DFT results

## β-Si₃N₄ (0001) surface without adsorbates, surface N atom (bonded to 2 Si, and to Si of the adsorbate; 0.2 Å below the adsorbate-free surface's top heavy atom) beside reacted SiHCl3 (split into Cl2HSi (on N and Si) and Cl (on Si)), adsorbed at a surface density of 0.67 × 10¹⁴ per cm²
HSE06 ΔSCF on r2SCAN+rVV10 geometries results
remark: its lab check passed, but had no case like this; the surface is metastable, as it has a lower form; other products may be lower
N 1s BE (vs. E_vac of the adsorbate-free surface, one-point calibration to experiment): 403.70 eV
nitrogen 1s core-electron binding energy shift (ΔCEBE) from the same level in the substrate: 1.04 eV